| compound | symmetry | system | functional | result |
|---|---|---|---|---|
| CsBr | - | (10-10) surface slab, about 13 Å thick, with Rb for the outermost Cs | HSEsol | ionization energy 5.90 eV |
| tetragonal MnIr3 | I4/mmm | substitutional magnesium impurity at the manganese site (Mg(Mn)), 1 in 8 | r²SCAN+rVV10 | substitution energy 0.43 eV |